First-principles data

Formula	Space group	System	Functional	Remark	Result
Pd₂Si (palladium silicide)	P6̄2m, No. 189	jump of one host Pd atom into a neighboring Pd vacancy, 2.97 Å jump with fractional vector 0.26, -0.26, 0, from the 3f Pd site to an equivalent one	GGA-PBEsol	not checked against measurements; the crystal distorts easily, so it may depend on the cell; may depend on the cell's size	migration energy Em 2.54 eV
intermetallic Re₂Al	I4/mmm, No. 139	jump of one host Al atom into a neighboring Al vacancy, 4.22 Å jump with fractional vector -1, 1, 0	GGA-PBEsol	not checked against measurements	migration energy Em 8.19 eV
Ag	Fm3̄m, No. 225	jump of one solute Ga atom into a neighboring Ag vacancy, 2.9 Å jump with fractional vector 0, 0.5, 0.5	GGA-PBEsol	not checked against measurements	migration energy Em 0.37 eV
intermetallic Al₈Mo₃	C2/m, No. 12	jump of one host Al atom into a neighboring Al vacancy, 2.69 Å jump with fractional vector 0.04, -0.5, -0.19, from the 4i Al site whose nearest neighbor is Al at 2.65 Å to the 4i Al site whose nearest neighbor is Al at 2.68 Å, cell with β = 101°	GGA-PBEsol	not checked against measurements	migration energy Em 0.47 eV; reverse barrier height Eb(reverse) 0.66 eV
PtSi	Pnma	jump of one host Si atom into a neighboring Si vacancy, 2.86 Å jump with fractional vector -0.36, -0.5, -0.17	GGA-PBEsol	not checked against measurements; the crystal distorts easily, so it may depend on the cell	migration energy Em 1.08 eV
Ir	Fm3̄m, No. 225	jump of one solute Nb atom into a neighboring Ir vacancy, 2.72 Å jump with fractional vector 0, 0.5, 0.5	r²SCAN	not checked against measurements	migration energy Em 2.18 eV
Au	Fm-3m	jump of one solute Pt atom into a neighboring Au vacancy, 2.92 Å jump with fractional vector 0, 0.5, 0.5	RPBE	not checked against measurements	migration energy Em 0.91 eV
Ru	P6₃/mmc, No. 194	jump of one solute Sb atom into a neighboring Ru vacancy, 2.64 Å jump with fractional vector 0.33, 0.67, 0.5	RPBE	not checked against measurements	migration energy Em 0.75 eV
Cu	Fm-3m	jump of one solute Ni atom into a neighboring Cu vacancy, 2.53 Å jump with fractional vector 0, 0.5, 0.5	RPBE	not checked against measurements	migration energy Em 0.89 eV
intermetallic Al₂La	Fd3̄m, No. 227	jump of one host Al atom into a neighboring Al vacancy, 2.88 Å jump with fractional vector 0, 0.25, 0.25	r²SCAN	not checked against measurements	migration energy Em 0.93 eV
intermetallic Al₅W	P6₃22, No. 182	jump of one host Al atom into a neighboring Al vacancy, 2.75 Å jump with fractional vector 0.34, 0.34, 0.25, from the 2b Al site to the 6g Al site	GGA-PBEsol	not checked against measurements	migration energy Em 0.75 eV; reverse barrier height Eb(reverse) 0.50 eV
Al3Ir	P63/mmc	jump of one host Al atom into a neighboring Al vacancy, 2.64 Å jump with fractional vector 0, 0, 0.34, from the 4f Al site to an equivalent one	GGA-PBEsol	not checked against measurements; the lattice has imaginary phonons in one or more functionals; sensitive to the k-points	migration energy Em 0.56 eV
Rh	Fm3̄m, No. 225	jump of one solute Pd atom into a neighboring Rh vacancy, 2.69 Å jump with fractional vector 0, 0.5, 0.5	RPBE	not checked against measurements	migration energy Em 1.24 eV
intermetallic Cu₃Al	Pmmn, No. 59	jump of one host Cu atom into a neighboring Cu vacancy, 2.56 Å jump with fractional vector -0.5, 0, -0.33, from the 4e Cu site to an equivalent one, with the a axis shorter than b	r²SCAN	not checked against measurements	migration energy Em 0.87 eV
Al4Ca	I4/mmm	jump of one host Al atom into a neighboring Al vacancy, 2.55 Å jump with fractional vector 0, 0, 0.23, from the 4e Al site to an equivalent one	GGA-PBEsol	not checked against measurements	migration energy Em 0.05 eV
ZrSi2	Cmcm	jump of one host Si atom into a neighboring Si vacancy, 2.6 Å jump with fractional vector -0.5, 0, -0.5, from the 4c Si site whose nearest neighbor is Si at 2.60 Å to an equivalent one	GGA-PBEsol	not checked against measurements	migration energy Em 0.74 eV